We ran PET-OMat-S (machine-learned potential) on Y₄PN₃ (Pm3̄m, #221) and found that its bulk modulus is 122 GPa.
We ran MEAM (force field) on MnFe₂Ni₃ intermetallic (Pmmm, #47) and found that its bulk modulus is 174 GPa.
We ran PET-OMAD-S (machine-learned potential) on AgCu2AuSn2 (I4mm) and found that its bulk modulus is 96 GPa.
When Na₂H₆SeSO₁₀ (P1, #1) is calculated with DFT-PBEsol, the bulk modulus is 25 GPa.